Computed values

Compound; Symmetry; System; Theory; Remark; Result
RhAl; Pm-3m; slip by 1/2[1-11] on (110), under 3% tensile strain along the plane's normal, counting the work against that constant stress; PBEsol on r²SCAN geometries; not checked against measurements; fault energy after the whole slip (relaxed only along the normal) 941 mJ/m²
amorphous indium gallium oxide with an atomic In:Ga ratio of 1:2; -; "O atom (bonded to 1 In and 2 Ga; 3.78 Å from the defect) at an O vacancy holding one H (charge +1; as H on metal; the missing O was bonded to 1 In and 3 Ga; nearest metals Ga at 2.1 Å, Ga at 2.1 Å, In at 2.2 Å, Ga at 2.4 Å and Ga at 3.2 Å)"; LAK on r²SCAN geometries; "such values missed their lab check; a learned potential made the glass"; quadrupole coupling C_Q of ¹⁷O 2.94 MHz
gas-phase reaction Al(OtBu)3 → Al(OH)(OtBu)2 + Me2C=CH2; -; -; CCSD(T)//PBE0-D3(BJ); not checked against measurements; activation enthalpy at 298 K (one step) 257.1 kJ/mol
Pt₅Sr; P6/mmm, #191; r2SCAN-relaxed structure; GGA-PBEsol; -; mean Fermi velocity 5.66 ×10⁵ m/s
WC; P6̄m2, #187; Oᵢ diffusion, along the slowest direction, in the (001) plane; r²SCAN + harmonic transition-state theory; "not checked against measurements; a lower path may have been missed; most of the impurity would be trapped at vacancies, so a measured diffusivity would be lower"; "log10 of the diffusivity in m²/s (100 °C) -44.5; log10 of the diffusivity in m²/s (400 °C) -27.2; log10 of the diffusivity in m²/s (800 °C) -19.1; activation energy of diffusion (Arrhenius slope at 400 °C) 2.88 eV; log10 of the diffusion prefactor D0 in m²/s (400 °C) -5.6"
gas-phase dissociative electron attachment e⁻ + InEtCl → InCl + C2H5⁻; -; -; PBE0-D3(BJ)//ωB97X-D3(BJ); not checked against measurements; thermochemical threshold energy at 0 K 0.85 eV
F on O's site in amorphous In-Ga-Zn oxide (In:Ga:Zn = 2:1:1); -; at an O site originally bonded to Zn at 1.98 Å, In at 2.07 Å, In at 2.15 Å, In at 2.28 Å, Fermi level at the conduction band minimum, against ½F2 and ½O2; r²SCAN; "a learned potential made the glass; not checked against measurements; one site in one model; in a larger cell the conduction band may take its electrons"; formation energy (charge -1) -0.13 eV
the reaction Ni(iPr-dad)2(g) + 3 AlH3(N(CH3)3)(g) → NiAl3(s) + 4 CH3CH(CH3)NCH2(g) + 3 N(CH3)3(g) + 5/2 H2(g); -; iPr-dad: 1,4-diisopropyl-1,4-diazabutadiene; ωB97M-V with measured sublimation enthalpies and rev-vdW-DF2's formation energy of the solid; this method missed its lab check; reaction enthalpy at 298 K -0.90 eV
the gas-phase dissociative electron attachment e⁻ + AlH2(NHMe) → AlH(NHMe)⁻ + H; -; -; CCSD(T)//ωB97X-D3(BJ); not checked against measurements; thermochemical threshold energy at 0 K 2.61 eV
clean TiN(100); -; "Si atom (in Cl2HSi; bonded to H and 2 Cl, and to Ti of the surface) of reacted SiHCl3 (split into Cl2HSi (on Ti) and Cl (on Ti)), adsorbed at a surface density of 0.86 × 10¹⁴ per cm²"; r²SCAN ΔSCF on r²SCAN+rVV10 geometries; "not checked against measurements; other products may be lower"; "core-level Si 2p3/2 binding-energy shift (relative to Si bonded to H and 3 Cl in gaseous SiHCl3, after adding the adsorbate-free surface's work function) -5.64 eV; initial-state part of the Si 2p3/2 shift (relative to Si bonded to H and 3 Cl in gaseous SiHCl3, after adding the adsorbate-free surface's work function) -2.98 eV; final-state (screening) part of the Si 2p3/2 shift (relative to Si bonded to H and 3 Cl in gaseous SiHCl3, after adding the adsorbate-free surface's work function) -2.66 eV"
a-Al₂O₃ with F coverage of 7.2 nm⁻²; -; "surface F atom (bonded to Al; accepting an H bond from F; 0.4 Å above the adsorbate-free surface's top heavy atom) beside intact adsorbed HF, adsorbed at a surface density of 0.90 × 10¹⁴ per cm²"; r²SCAN+rVV10; "one small patch, and a learned potential made the glass; the surface is metastable, as it has a lower form; at best metastable, as a reacted form is lower; a bond of the surface opens"; "bond length F-Al 1.73 Å; hydrogen-bond length from H to its acceptor (accepted from F) 1.38 Å"
aqueous cleavage of the Ti-N bond of Ti(OH)3-NHTi(OH)3 (a cluster model of the oxidised surface of a nitride of Ti) by NH2OH (by its O); -; with 3 extra explicit water molecules and 1 M etchant, route where the new group first attaches to the metal; ωB97M-V/SMD//B3LYP-D4; "this method missed its lab check; rough, as its top isn't a saddle; the metal has fewer neighbors than in many solids, so may react far more easily than its film; the metal may hold too few waters; ωB97M-V's barriers on metals are below measured ones; forms with a further bridge, which can be much lower, were left out"; "gas-phase electronic part of the Gibbs energy barrier at 25 °C 42.3 kJ/mol; continuum solvation part of the Gibbs energy barrier at 25 °C -1.7 kJ/mol; zero-point part of the Gibbs energy barrier at 25 °C -8.9 kJ/mol; thermal enthalpy part of the Gibbs energy barrier at 25 °C 0.2 kJ/mol; entropic (-TΔS) part of the Gibbs energy barrier at 25 °C 0.3 kJ/mol"
β-ZrF4(100); -; top Zr atom (originally bonded to 6 F) carrying 1 py (py = pyridine), 1.54 nm² cell; r²SCAN+rVV10; -; "Bader charge of the Zr atom 2.87 e; total Bader charge of the ligands 0.17 e; outward displacement of the Zr atom 0.06 Å; length of the Zr atom's shortest bond to the surface 2.07 Å; number of the Zr atom's remaining bonds to the surface 5"
reaction (EtCp)* → cyclo[C(CHCH3)CHCHCHCH]* + H* on Si-terminated CoSi2(111); -; -; harmonic transition-state theory on RPBE//rev-vdW-DF2; the barrier may be too low, as DFT didn't follow the whole path; "log10 of the forward rate constant in s⁻¹ (200 °C) 2.1; log10 of the forward rate constant in s⁻¹ (300 °C) 4.0; log10 of the forward rate constant in s⁻¹ (400 °C) 5.3; log10 of the backward rate constant in s⁻¹ (300 °C, per site at unit coverages) 4.3"
isolated Zr atom on suspended pristine graphene; -; adatom at its binding site; r²SCAN+rVV10; this method missed its lab check; distance from the sheet's mid-plane 2.01 Å
the reaction CH3O* → CH3* + O* on Si-terminated hexagonal MoSi2(10-11); -; -; RPBE//rev-vdW-DF2; -; activation barrier from the adsorbed reactant 1.72 eV